Calculated properties

We ran GW (G0W0@PBE) on MoWSSe₃ (No. 6) (uniaxial strain ∥ [010]: +1.6%) and found that its calculated E_g^dir is 1.620 eV.